Calculated properties

initially bare amorphous InGaZnO₄, then with 7.7 HCl per nm² added, recoil ejection of ZnCl from the surface, kick along the outward surface normal applied to ZnCl as a unit, bridging ligands included, 1 Zn-O, 2 Zn-Cl and 1 Cl-Zn surface bonds, Zn 0.91 Å beneath the topmost atom, 1.16 nm² supercell, T = 0 K by r2SCAN (remark: a learned potential made the glass) -> avg. Bader charge (bonded Cl neighbors, pre-kick) -0.60 e, avg. Bader charge (bonded O neighbors, pre-kick) -1.28 e, avg. Bader charge (bonded Zn neighbors, pre-kick) 1.21 e
w-AlN, iridium substituting for aluminum, charge 0, spin 1, about C3v symmetry, nucleus: N with 3 Al at 1.85 to 1.88 Å and 1 Ir at 2.07 Å, 2.07 Å from the atom with the most spin, mean of 3 alike by HSE06 -> ¹⁴N Fermi contact hyperfine constant 6.36 MHz, ¹⁴N dipolar HFCC A_dip (A∥ = A_iso + 2A_dip) -2.23 MHz, ¹⁴N NQCC 1.91 MHz, EFG asymmetry parameter η 0.06, net unpaired spin inside the atomic Voronoi polyhedron 0.172 electrons, s-orbital spin population in the atom's PAW sphere 0.006 electrons
wurtzite GaN (P63mc), Ca on Ga's site next to Mn on Ga's site, net spin 3 μB at charge 0 and 4 μB at charge -1 by r2SCAN (remark: such values missed their lab check) -> emission linewidth at 0 K for hole capture by the -1 charge state 0.41 eV
monoclinic ZrO₂, aluminum substituting for zirconium paired with lanthanum substituting for zirconium, charge -1, spin 1/2, about C1 symmetry, nucleus: Zr with 7 O at 2.03 to 2.36 Å, 2.15 Å from the atom with the most spin by PBEsol on HSE06 geometries (remark: this charge is never the stable one; the isotropic part is numerically unsure by about 3 MHz; the isotropic part lacks core polarization) -> isotropic ⁹¹Zr HFCC 10.1 MHz
Si(100)-(2×1):H (one H per dimer atom), reaction Si-H* + LaCp3 → Si-La(C5H5)2* + CpH (ligand exchange on a hydrogen-ended surface), cell area 1.18 nm² by r2SCAN+rVV10 (remark: its k-points omit Γ, so the gap may be too wide) -> vacuum-aligned lowest empty level of the slab after reaction and purge of any gaseous product -2.91 eV
o-HfO₂ (Pca2₁, No. 29), titanium substituting for hafnium paired with a missing oxygen atom, charge -2, spin 1, on the O site with 4 Hf at a mean 2.18 Å, about C1 symmetry, nucleus: Hf with 6 O at 2.06 to 2.22 Å, 3.21 Å from the atom with the most spin by HSE06 (remark: the electron may be partly the host's own) -> net unpaired spin inside the atomic Voronoi polyhedron 0.023 electrons, p contribution to the site's PAW-sphere spin magnetisation 0.001 electrons, integrated d spin density inside the atomic PAW sphere 0.011 electrons
β-Si₃N₄(0001) (clean, reconstructed surface), one impact of a neutral 25 eV Br atom, incident along the normal, aimed at a point 0.1 Å from the highest Si atom, on a line that passes 0.10 Å from Si 0.6 Å below the top and 1.66 Å from N at the top, slab at 0 K, at the moment of the greatest force on the projectile by RPBE on r2SCAN geometries (remark: not checked against measurements; one trajectory, not a mean) -> potential energy V (zero for the slab at rest with the projectile far away) 10.34 eV
bare GaAs (110) substrate, Ga atom (bonded to 3 C, and to As of the surface) of intact adsorbed GaMe3, coverage 0.74 × 10¹⁴ cm⁻² by r2SCAN on r2SCAN+rVV10 geometries (remark: at best metastable, as a reacted form is lower) -> net Bader charge of the gallium atom in the ground state 1.21 e, q_Bader(Ga) with the core hole (hole charge included) 1.39 e, screening electrons gained by the adsorbate with the core hole (Bader count, which overstates charge transfer) 0.38
clean Ru(0001) surface, band of the Mo-F stretch of F bonded to Mo and Ru (mixed with the skeletal bend at Mo bonded to five F and three Ru; skeletal bend at Ru bonded to F and 9 Ru; the lower in wavenumber of 2 such; one mode per cell) at the reacting site after the step MoF6 → MoF5* + F*, 1.0 nm² surface cell by PBEsol (remark: such values missed their lab check in r2SCAN+rVV10; the product may have lower forms) -> harmonic frequency 380 cm^-1
InAl3As4 (P-43m), Sc on In's site, an ordered alloy by r2SCAN -> net atomic charge of Sc from Bader analysis, defect charge state 0 1.69 e
a 6-atom Sb cluster on bare ZrN(100), lowest flat-lying form by r2SCAN+rVV10 (remark: the flat form isn't level) -> d_min(Sb-Sb) in the cluster 2.83 Å, min. distance to a surface nitrogen atom 2.18 Å, cluster net charge from Bader analysis -2.25 e, total Hirshfeld spin moment of the cluster 0.0 μ_B, cluster–support adhesion energy, E_adh (gas-phase cluster fixed in the adsorbed geometry as reference, positive for binding) 12.41 eV
Sc,V-codoped polar orthorhombic HfO₂ (Pca2₁) with 9.38% Sc and 9.38% V on the cation sites, stress-free, one Hf₂₆Sc₃V₃O₆₄ SQS, homogeneous ferroelectric reversal, oxygen shifting across the cation planes via the Pbcm phase by PBEsol (remark: the same calculation in r2SCAN+rVV10 missed its lab check; real films switch at far lower fields) -> theoretical intrinsic coercivity from the steepest slope of the polarization-reversal path, forward 14.9 MV/cm, homogeneous-switching coercive field from the path's steepest slope, backward 12.9 MV/cm
free-standing monolayer 1H-MoS₂ at 2% biaxial tension with two S vacancies, one in each face and as close as possible, plus one adsorbed In atom, at its landing site by r2SCAN+rVV10 -> In Bader charge 0.54 e, Hirshfeld spin moment of In 0.01 μ_B, total spin moment of the cell 1 μ_B, shortest In-S distance 3.36 Å, shortest In-Mo distance 3.38 Å
IrO₂ (P4₂/mnm, No. 136), solute Hf atoms, chemical-potential range limited by precipitation of the pure elements or by vacancies forming spontaneously, without other compounds as competing phases by r2SCAN (remark: this method missed its lab check; this route is in doubt) -> activation energy for Ir-vacancy-mediated diffusion at equilibrium under Ir-rich conditions, referenced to the most stable site 8.67 eV, activation energy for Ir-vacancy-mediated diffusion at equilibrium under O-rich conditions, referenced to the most stable site 5.81 eV
CaMgSi₂O₆ with an amorphous structure, reaction Mg-O + NH3 → Mg-NH2 + H-O of one molecule with one Mg-O bond, at one 2.19 Å bond picked as typical, with the attacked Mg bonded to 6 O, and the leaving O to 1 Si, 2 Mg and 1 Ca at angles of 93°, 113° and 138° to the bond, in the product by r2SCAN+rVV10 (remark: a learned potential made the glass; other bonds change too) -> net atomic charge on the attacked Mg (Bader) 1.68 e, q_Bader(leaving O) -1.52 e, net atomic charge of the molecule's N from Bader analysis -1.61 e, partial charge (Bader) on the transferred H 0.64 e
Ge(111), with one H on each top Ge atom, ordered monolayer of the alkene C20H40 (Ge-H* + R-CH=CH2 → Ge-CH2CH2R*, R = octadecyl) by rev-vdW-DF2 (remark: this kind of calculation missed its lab check) -> surface density that minimises the energy per molecule, of the two values 3.61 and 4.81 4.81 molecules/nm²
the reaction MoO2(acac)2* → MoO(acac)2* + O* on Mo(110) precovered with 24.0 B per nm², 1.75 nm² cell, acac: acetylacetonate by harmonic transition-state theory on optB88-vdW//rev-vdW-DF2 (remark: the same calculation in rev-vdW-DF2 missed its lab check on clean surfaces' barriers; the barrier may be too high, as the path starts above the reactants' lowest state; the search may have missed a lower arrangement of the layer; may be too fast, as any rise to the separated fragments isn't counted) -> log10 γ at 300 °C, γ = reaction probability per gas-surface collision 0.0
SiClI₂* → SiClI* + I* on the Si-terminated Mo₅Si₃(110) surface by RPBE//rev-vdW-DF2 (remark: further bonds break past the saddle) -> activation energy from the adsorbed reactant 0.13 eV
ligand-exchange pathway from Ta(CH₃O)₅ + Zn(C₂H₅)₂ to Ta(C₂H₅)(CH₃O)₄ + Zn(C₂H₅)(CH₃O) in the gas phase by ωB97X-D3(BJ) -> R_Ta–O (reacting bond in reactant 1) 1.92 Å, first-reactant Mayer bond order for the Ta–O bond that undergoes reaction 1.05, atomic charge of Ta in the first reactant from Hirshfeld population analysis 0.87 e, r(Zn-C) for the reacting bond of reactant 2 1.96 Å, Zn–C Mayer bond order in the second reactant (reacting bond) 0.97, Hirshfeld charge on Zn in the second reactant 0.48 e
GdScO₃ perovskite, (111)-oriented film under -2% biaxial strain, space group P21/c, pseudocubic axes with a ≤ b ≤ c, single domain, 0 K, constant strain by r2SCAN+rVV10 with PBEsol's Born charges and ε∞ (remark: not checked against measurements) -> directionally averaged static relative permittivity εr 24.0, static dielectric constant perpendicular to the film 24.7, static dielectric constant ε0 in the a direction 25.6, static permittivity in the b direction 23.2, static permittivity εc 23.2
uncoated MgO(100) substrate, ordered monolayer of the amine C10H6F17N (R-NH2 → RNH2*, R = 1H,1H,2H,2H-perfluorodecyl), packing density 3.79 molecules/nm², 2 per supercell by BEEF-vdW on rev-vdW-DF2 geometries (remark: not checked against measurements) -> energy change per molecule on reaction of the gas with the uncoated surface (negative if energy is released) -1.39 eV
substrate-free SnO₂ film (tetragonal rutile, P42/mnm) with (110) orientation and 6 layers of cations, 2 × 1 lateral supercell, no passivation, Zn_Sn ×1 and V_O ×1 per 43 Å² cell, dopants in the outermost cation plane by LDA on r2SCAN+rVV10 geometries (remark: the same calculation in r2SCAN+rVV10 missed its lab check) -> Zn segregation energy relative to the central layer of the film, negative for favorable segregation -1.668 eV per Zn
glassy Ga₂O₃, O atom (neighbours Ga at 1.83 Å (which has 4 O), Ga at 1.88 Å (4 O), Ga at 1.90 Å (4 O); 3.37 Å from the defect) at an O vacancy holding one H (charge -1; as H on metal; the missing O was bonded to 3 Ga; nearest metals Ga at 1.9 Å, Ga at 2.0 Å, Ga at 2.2 Å, Ga at 3.0 Å and Ga at 3.2 Å) by r2SCAN (remark: such values missed their lab check; a learned potential made the glass; metals trap two of the electrons) -> ¹⁷O NMR quadrupolar coupling parameter C_Q 5.92 MHz, EFG asymmetry parameter η 0.43
BP (F4̄3m, No. 216), stretched along [110], otherwise unconstrained by r2SCAN -> true stress in tension at 1% strain 3.88 GPa, true stress in tension at 2.5% strain 9.30 GPa, true stress in tension at 5% strain 17.3 GPa, true stress in tension at 7.5% strain 24.0 GPa, true stress in tension at 10% strain 29.6 GPa, true stress in tension at 12.5% strain 34.1 GPa
the product complex of the gas-phase ligand exchange Co(Me-amd)2 + AlH3 → CoH(Me-amd) + AlH2(Me-amd), quartet; Me-amd: N,N'-dimethylacetamidinate by ωB97X-D3(BJ) -> order of the additional nitrogen-aluminum bond between the two reacting species from Mayer analysis 0.78, Hirshfeld charge of the first reactant fragment 0.11 e, total spin population on the atoms of the first reactant 2.83
HfZrO4 (Pc), W on Hf's site next to interstitial O, polar orthorhombic phase, Hf and Zr in alternate (001) planes, charge +1, spin 1/2, about C1 symmetry, nucleus: O with 1 W at 1.91 Å, 1 O at 1.97 Å, 1 Hf at 2.18 Å and 1 Zr at 2.46 Å, part of the defect, 1.97 Å from the atom with the most spin by PBEsol on HSE06 geometries (remark: this charge is never the stable one) -> isotropic part of the ¹⁷O hyperfine tensor -49.9 MHz, ¹⁷O anisotropic HFCC A_aniso (A∥ = A_iso + 2A_aniso) -56.2 MHz, net unpaired spin inside the atomic Voronoi polyhedron 0.351 electrons
Zn substituted at the Cu position in non-crystalline Cu₅₀Zr₅₀, average over sites by RPBE on r2SCAN geometries (remark: not checked against measurements; a learned potential made the glass; only 1 site gave a value; sites were chosen for an easy hop of the host's atom) -> binding energy of the solute–V_Cu pair at neighbouring sites (positive = bound) 0.02 eV
fluorinated anatase TiO₂(101) with 5.2 terminal and 5.2 bridging F per nm², etch step *TiF + *O + HF(g) + H2O(g) → *TiF-F + *O-H + H2O(g), where F is shared with Ti (HF splitting its H-F bond over TiF and O, with H2O as the proton's relay), at a site with one Ti that starts bonded to O at 1.86, O at 1.93, O at 1.93, O at 1.96, O at 2.00 and F at 1.98 Å, 1.16 nm² cell by rev-vdW-DF2//r2SCAN+rVV10 (remark: not checked against measurements; a barrierless path may exist; a higher saddle may lie on the way; the saddle covers only a later part of the step) -> energy barrier measured from the path's initial state 0.66 eV, barrier height relative to the separated reactants -0.10 eV, overall Ea (max. rise from any state to a later one, incl. desorption) 1.36 eV
corundum (Al₂O₃), calcium substituting for aluminum paired with yttrium substituting for aluminum, charge-state-specific ground-state geometry by r2SCAN (remark: the supercell may bias an open shell's anisotropy; not checked against measurements) -> algebraically smallest eigenvalue of Pij, the elastic dipole tensor, in the 0 charge state (positive if the crystal expands) 25.9 eV, intermediate principal elastic dipole component, charge 0 (sign convention: positive = expansive) 42.8 eV, P1 in the 0 charge state (elastic dipole principal values ordered P1 ≥ P2 ≥ P3, positive for dilatation of the crystal) 48.0 eV
a Si dangling bond (backed by three Si) near the interface of Al2O3 on Si(001), 0.9 Å into the Si from interface 1, the upper (001) face of Si against Al2O3, total charge 0, reaction: Si-H + NH3 → Si-NH2 + H2 by RPBE (remark: one path at one site in one model; an end point may not be fully relaxed; the path dips below its start; not checked against measurements) -> initial state (IS) energy with the noninteracting neutral passivated defect and NH₃ gas molecule as the reference 1.54 eV
bare GaN(101̄0), neutral Sb atom on N's site, 1.32 nm² supercell by HSE06-D3(BJ)//r2SCAN+rVV10 (remark: r2SCAN+rVV10 missed its lab check) -> segregation energy from the sixth atomic layer to the top atomic layer, negative if favourable -5.22 eV, layer-6-to-layer-4 segregation energy, negative values favour segregation -0.18 eV
amorphous ternary oxide containing gallium and zinc in a mole ratio of 1 to 5, O atom (of a hydroxyl; neighbours Zn at 1.98 Å (which has 4 O), Zn at 2.07 Å (5 O), Zn at 2.40 Å (5 O); H at 0.977 Å; 0.98 Å from the defect) at interstitial H (charge +1; as a hydroxyl; nearest metals Zn at 2.4 Å, Zn at 2.5 Å, Zn at 2.6 Å, Zn at 2.8 Å and Zn at 2.8 Å), 1 eV broadening applied, energy calibrant: measured ZnO peak by r2SCAN with half a core hole (remark: such values missed their lab check; a learned potential made the glass) -> O K-edge NEXAFS peak position (5th of 5) 546.5 eV